| Crystal | Case | Functional | Remark | Initial-state In 1s binding-energy shift (relative to its element's mean in the defect-free film) [eV] | Initial-state In 1s binding-energy shift (relative to the same atom without the defect) [eV] |
|---|---|---|---|---|---|
| amorphous form of In2O3 | In atom (bonded to 5 O; to 6 O without the defect; 3.49 Å from the defect) at interstitial H (charge -1; as a hydroxyl; nearest metals In at 2.4 Å, In at 2.5 Å, In at 2.6 Å, In at 2.8 Å and In at 3.1 Å) | DFT-r2SCAN | not checked against measurements; a learned potential made the glass; the structure isn't a minimum in HSE06; metals trap two of the electrons, and in HSE06 such forms are almost never as stable as charge +1; includes a lasting rearrangement of the glass; without the cell's charged background, about 0.2 eV higher per unit of positive charge; with the core hole its sign may differ | 0.03 | 0.16 |
| amorphous form of InGaZnO4 | In atom (bonded to 5 O; 3.19 Å from the defect) at interstitial H (charge -1; as H on metal; nearest metals Zn at 1.7 Å, In at 1.8 Å, Ga at 2.9 Å, Zn at 3.0 Å and In at 3.2 Å) | DFT-r2SCAN | not checked against measurements; a learned potential made the glass; usually not the lowest form at this charge; includes a lasting rearrangement of the glass; without the cell's charged background, about 0.2 eV higher per unit of positive charge; with the core hole its sign may differ | 0.58 | -0.24 |
| amorphous mixed oxide of indium, gallium and zinc in the atomic proportions 2:1:1 | In atom (with a share of the trapped electrons; neighbours O at 2.16, 2.16, 2.24 and 2.48 Å; nearest metal In at 2.73 Å; 2.77 Å from the defect) at interstitial H (charge -1; as a hydroxyl; nearest metals In at 2.7 Å, In at 2.8 Å, In at 2.9 Å, Ga at 2.9 Å and Ga at 2.9 Å) | DFT-r2SCAN | not checked against measurements; a learned potential made the glass; metals trap two of the electrons, and in HSE06 such forms are almost never as stable as charge +1; includes a lasting rearrangement of the glass; without the cell's charged background, about 0.2 eV higher per unit of positive charge; with the core hole its sign may differ | 0.52 | 0.42 |
| amorphous mixed oxide of indium, gallium and zinc in the atomic proportions 5:1:3 | In atom (bonded to 5 O; 3.28 Å from the defect) at interstitial H (charge -1; as H on metal; nearest metals Zn at 1.7 Å, Zn at 1.8 Å, Zn at 1.9 Å, In at 3.3 Å and In at 3.3 Å) | DFT-r2SCAN | not checked against measurements; a learned potential made the glass; usually not the lowest form at this charge; without the cell's charged background, about 0.2 eV higher per unit of positive charge; with the core hole its sign may differ | -0.10 | -0.03 |
| amorphous mixed oxide of indium, gallium and zinc in the atomic proportions 3:1:2 | In atom (bonded to 5 O; 3.09 Å from the defect) at an O vacancy (charge 0; the missing O was bonded to 3 In and 1 Zn; nearest metals Zn at 1.6 Å, In at 1.9 Å, In at 2.5 Å, In at 2.9 Å and In at 3.1 Å) | DFT-r2SCAN | not checked against measurements; a learned potential made the glass; it may ionize in a larger cell; with the core hole its sign may differ | 0.26 | 0.31 |
| amorphous mixed oxide of indium, gallium and zinc in the atomic proportions 3:1:1 | In atom (bonded to 6 O; 3.57 Å from the defect) at interstitial H (charge -1; as H on metal; nearest metals Ga at 1.6 Å, Ga at 2.1 Å, Ga at 3.1 Å, In at 3.2 Å and In at 3.2 Å) | DFT-r2SCAN | not checked against measurements; a learned potential made the glass; usually not the lowest form at this charge; without the cell's charged background, about 0.2 eV higher per unit of positive charge; with the core hole its sign may differ | 0.02 | 0.00 |